a mean-field microkinetic model on optB88-vdW//rev-vdW-DF2 (worse than guessing on published processes) gives thermal ALD of Ni2Al3 on Al-terminated Ni2Al3(10-11) from Ni(iPr-dad)2, then Al(CH3)2Cl, then H2 (doses: 10 Pa for 2 s then 100 Pa for 10 s then 100 Pa for 10 s, with 5 s purges, iPr-dad: 1,4-diisopropyl-1,4-diazabutadiene) (remark: this model missed its lab check; the precursor already loosens a ligand as it lands; the model has no sink for the precursor's carbon, so any that stays limits growth; saturation is unsure, as dense layers rebuild the surface; no growth of Ni2Al3, with solid AlN favoured; that may be false, as this functional puts deposition too far uphill) a net GPC (Al, 100 °C) of 0.00 atoms/nm² and a net GPC (Ni, 100 °C) of 0.00 atoms/nm². a mean-field microkinetic model on RPBE//rev-vdW-DF2 (worse than guessing on published processes) predicts that thermal ALD of NiAl on Al-terminated NiAl(100) from NiCp(NO), then Al(N(CH3)2)3, then H2 (doses: 10 Pa for 2 s then 100 Pa for 10 s then 100 Pa for 10 s, with 5 s purges) (remark: this model missed its lab check; growth from the precursor alone may be false; the precursor already loosens a ligand as it lands; the model has no sink for the precursor's carbon, so any that stays limits growth; saturation is unsure, as dense layers rebuild the surface; no growth of NiAl, with solid AlN favoured; that may be false, as this functional puts deposition too far uphill) has a net GPC (Al, 100 °C) of 0.00 atoms/nm², a net GPC (Ni, 100 °C) of 0.00 atoms/nm², a net GPC (Al, 200 °C) of 0.00 atoms/nm² and a net GPC (Ni, 200 °C) of 0.00 atoms/nm². a mean-field microkinetic model on rev-vdW-DF2 (worse than guessing on published processes) gives thermal ALD of CuAl2 on Al/Cu-terminated θ-CuAl2(101) from [Cu(iPr-amd)]2, then AlCl3, then H2 (doses: 10 Pa for 2 s then 100 Pa for 10 s then 100 Pa for 10 s, with 5 s purges, iPr-amd: N,N'-diisopropylacetamidinate) (remark: this model missed its lab check; growth from the precursor alone may be false; the precursor already loosens a ligand as it lands; the model has no sink for the precursor's carbon, so any that stays limits growth; saturation is unsure, as dense layers rebuild the surface; no growth of CuAl2, with solid C favoured; that may be false, as this functional puts deposition too far uphill) a net GPC (Al, 200 °C) of 0.00 atoms/nm² and a net GPC (Cu, 200 °C) of 0.058 atoms/nm². a mean-field microkinetic model on rev-vdW-DF2 (worse than guessing on published processes) predicts that thermal ALD of CuAl on Al/Cu-terminated η2-CuAl(001) (axes b < c < a) from [CuCl]3, then AlH(CH3)2 (doses: 10 Pa for 2 s then 100 Pa for 10 s, with 5 s purges) (remark: this model missed its lab check; growth may be false or begin too cold, as the functionals may put it too far downhill; growth from the precursor alone may be false; saturation is unsure, as dense layers rebuild the surface; unlimited, CVD-like growth from an endless supply of gas, off the film's composition; the amount may depend on the film's assumed reach; the co-reactant alone keeps depositing its own metal) has a net GPC (Al, 100 °C) of 120 atoms/nm², a net GPC (Cu, 100 °C) of 65 atoms/nm², a net GPC (Al, 200 °C) of 19000 atoms/nm², a net GPC (Cu, 200 °C) of 78 atoms/nm², a net GPC (Al, 300 °C) of 840000 atoms/nm² and a net GPC (Cu, 300 °C) of 80 atoms/nm². a mean-field microkinetic model on RPBE//rev-vdW-DF2 (worse than guessing on published processes) predicts that thermal ALD of ZrAl3 on Al-terminated D023-ZrAl3(110) from ZrCpCl3, then AlCl3, then H2 (doses: 10 Pa for 2 s then 100 Pa for 10 s then 100 Pa for 10 s, with 5 s purges) (remark: this model missed its lab check; the model has no sink for the precursor's carbon, so any that stays limits growth; etching; that may be false, as this functional puts deposition too far uphill; the amount may depend on the film's assumed reach) has a net GPC (Al, 300 °C) of -11 atoms/nm², a net GPC (Zr, 300 °C) of -3.8 atoms/nm², a net GPC (Al, 400 °C) of -11 atoms/nm² and a net GPC (Zr, 400 °C) of -3.8 atoms/nm².